DFT results

[transition-state theory on r2SCAN+rVV10] F adatom on Pt(111) (remark: this method missed its lab check on barriers; the program warned about an electronic state): rate per path of hopping in the easiest direction (25 °C) = 4.9e+09 s⁻¹, rate per path of hopping in the easiest direction (100 °C) = 1.8e+10 s⁻¹, rate per path of hopping in the easiest direction (250 °C) = 7.9e+10 s⁻¹
[PBEsol on HSE06 geometries] c-elemental silicon, defect pair of a Co interstitial defect and a substitutional Zn impurity, charge -1, spin 1, about C3v symmetry, nucleus: Si with 3 Si at 2.34 Å, 1 Zn at 2.43 Å and 1 Co at 2.65 Å, 2.65 Å from the atom with the most spin, mean of 3 alike: net spin on the atom (in its Voronoi cell) = 0.071 electrons
[r2SCAN+rVV10] (Mg, Ge)-codoped w-AlN with Mg on 4.17% and Ge on 4.17% of cation sites, zero stress, one Al44Mg2Ge2N48 SQS supercell, coherent switching path through the planar layered-hexagonal structure: volume per cation site (at the transition state) = 19.77 Å³, c/a ratio (at the transition state) = 1.300, calculated band gap (at the transition state) = 3.28 eV
[r2SCAN+rVV10] TaF5(ads) on TiN(111) with NH termination, one NH on every next nitrogen lattice site, molecularly adsorbed at 1.08 per nm² (remark: an idealized termination): shortest bond from adsorbate Ta to surface N = 2.19 Å, shortest hydrogen bond (N-H···F, from the surface's H to the acceptor) = 1.85 Å, largest change in Ta-F bond length on adsorption = 0.077 Å